First-principles data

| Compound | System | Method | Bond length F-Si (at the defect, 64-site cell, one k-point) [Å] |
|---|---|---|---|
| Si | fluorine-tellurium pair (Fᵢ–Te_Si), charge state +1, C_3v symmetry | PBEsol at r²SCAN's lattice | 1.733 |